First-principles data

When Al3P2As (P21, No. 4) is calculated with DFT (r2SCAN), the lattice constant a is 3.911 angstrom, the b-axis length is 6.428 angstrom and the unit cell dimension c is 10.35 angstrom. We ran DFT (PBEsol) on Ir_Co in Mn3Co (Pm-3m, No. 221) (site fraction 1/8) (remark: doubtful) and found that its lattice constant a is 3.458 angstrom, its mean distance between the dopant and its 12 nearest neighbours is 2.505 angstrom and its ΔV_atom/V_atom is 1.556 %. When WRuNi2Si5 (C2, No. 5) is calculated with DFT (r2SCAN), the lattice constant a is 5.547 angstrom, the b-axis length is 16.60 angstrom, the unit cell dimension c is 3.887 angstrom, the volumetric mass density is 7.054 g/cm^3, the mean nearest-neighbour distance is 2.367 angstrom and the mean W–neighbor distance (10 nearest neighbors) is 2.647 angstrom. We ran DFT (PBEsol) on InGaZnO4 (R3m) and found that its lattice constant a is 3.315 angstrom and its unit cell dimension c is 25.75 angstrom. We ran hybrid DFT (HSE06) on Ag2HgSiSe2Te2 (C2, No. 5) and found that its lattice constant a is 8.868 angstrom, its b-axis length is 11.78 angstrom, its unit cell dimension c is 6.202 angstrom, its volumetric mass density is 6.153 g/cm^3, its mean nearest-neighbour distance is 2.510 angstrom and its mean Si–neighbor distance (4 nearest neighbors) is 2.406 angstrom. When Cs2Li3At5 (C2/m) is calculated with hybrid DFT (HSE06), the lattice constant a is 17.27 angstrom, the b-axis length is 4.862 angstrom, the unit cell dimension c is 11.33 angstrom, the volumetric mass density is 5.158 g/cm^3, the mean nearest-neighbour distance is 3.087 angstrom and the angle between the a and c axes of the conventional cell is 115.2 °. When Co2PdNi5 (R3m, No. 160) is calculated with DFT (PBEsol), the lattice constant a is 2.510 angstrom, the unit cell dimension c is 48.56 angstrom, the volumetric mass density is 9.733 g/cm^3, the mean nearest-neighbour distance is 2.443 angstrom and the shortest interatomic distance is 2.411 angstrom. When YScAs (P4/nmm) is calculated with DFT (r2SCAN), the lattice constant a is 4.121 angstrom, the unit cell dimension c is 7.846 angstrom, the volumetric mass density is 5.204 g/cm^3, the mean nearest-neighbour distance is 2.943 angstrom and the shortest interatomic distance is 2.914 angstrom.